Simulation summary

At the PBE0-D3(BJ) level, gaseous SiH2(NH3) shows a central-atom-to-ligand Si-H distance of 1.528 Å, a central-atom-to-ligand Si-N distance of 2.035 Å, an intrinsic atomic orbital (IAO) charge of the central Si atom of -0.01 e and a q(Si) of the central atom from Bader analysis of 1.35 e.
At the B3LYP-D4/C-PCM level, the intermediate in the aqueous cleavage of the Si-H bond of Si(OSiH3)3-H (a cluster model of silicon's native oxide) by water (helped by HF) (3 further explicit waters, etchant at 1 mol/L, associative path; at this point: adduct) shows a Si-H bond distance (bond to the leaving group) of 1.484 Å.
According to ωB97X-D3(BJ), the bimolecular oxidative-addition reaction between NiCl2(g) and SiH4(g) producing NiH(SiH3)Cl2(g) (remark: spin-contaminated; a species has a lower, rearranged form; a species is a high-lying singlet, not what would really form) has a product Si-H distance for the bond that was broken of 3.98 Å, a Mayer's bond order for the ruptured silicon-hydrogen bond in the reaction product of 0.05, a length of the new nickel–silicon bond in the reaction product of 2.41 Å, a Mayer bond order of the new Ni-Si bond in the product of 0.52, a length of the new nickel–hydrogen bond in the reaction product of 1.57 Å and a Mayer bond order of the new Ni-H bond in the product of 0.56.
According to B3LYP-D4/C-PCM, the first transition state in the aqueous cleavage of the Si-H bond of Si(SiH3)(PH2)(OH)-H (a cluster model of silicon with phosphorus) by water (3 further explicit waters, in pure water, associative path; at this point: Si-O forms and 2 H transfers) has a Si-H bond distance (bond to the leaving group) of 1.494 Å, an imaginary frequency (absolute value) of 604 cm⁻¹, an incipient Si–O bond length of 1.814 Å and a ∠(forming bond, bond to LG) of 92 degrees.
According to ωB97X-D3(BJ), the transition state of the gas-phase ligand exchange SiH(CH3)3 + SiH2Cl2 → SiCl(CH3)3 + SiH3Cl (singlet path) has a d(Si–H) of the forming bond of 1.53 Å and a Si–H Mayer bond order (forming bond) of 0.58.
At the ωB97X-D3(BJ) level, the gas-phase oxidative addition Rh(hfac)(CO)2 + SiH4 → RhH(SiH3)(hfac)(CO)2 (hfac: hexafluoroacetylacetonate) shows a product Si-H distance for the bond that was broken of 2.62 Å, a Mayer's bond order for the ruptured silicon-hydrogen bond in the reaction product of 0.04, a length of the new rhodium–silicon bond in the reaction product of 2.33 Å, a Mayer bond order of the new Rh-Si bond in the product of 0.92, a length of the new rhodium–hydrogen bond in the reaction product of 1.54 Å and a Mayer bond order of the new Rh-H bond in the product of 0.89.
At the B3LYP-D4/C-PCM level, the second transition state in the aqueous oxidation of the Si-H bond of Si(GeH3)2(SiH3)-H (a cluster model of SiGe) by H2O2 (3 further explicit waters, etchant at 1 mol/L, multistep oxidation; at this point: H-O forms, Si-H breaks and O-O breaks) shows a Si-H bond distance (bond to the leaving group) of 1.546 Å and an imaginary frequency (absolute value) of 556 cm⁻¹.
According to ωB97X-D3(BJ), the gas-phase silylation reaction SiH3N(CH3)2 + Si2H6 → CH3N(CH3)SiH2SiH3 + SiH4 has an internuclear separation of the reacting Si–H bond in the first reactant of 1.49 Å, a Si-H Mayer BO (reacting bond, reactant 1) of 0.95, a first reactant's Hirshfeld charge on silicon of 0.34 e, a Si–Si distance of the second reactant's reacting bond of 2.33 Å, a Mayer bond order of the reacting Si–Si bond in the second reactant of 0.95 and a Hirshfeld charge q(Si) at the reaction centre of the second reactant of 0.2 e.